Calculated properties

## monoclinic Ag$_{3}$AuZn [C2/c, No. 15]
DFT-r2SCAN results
mean distance from the Ag site to its 12 nearest neighbours: 2.872 Å

## monoclinic AgPd$_{5}$ [C2/m, No. 12]
DFT-r2SCAN results
mean distance from the Ag site to its 12 nearest neighbours: 2.792 Å

## Ni3Ag2CuSn2 [Pm]
DFT-r2SCAN results
mean distance from the Ag site to its 12 nearest neighbours: 2.774 Å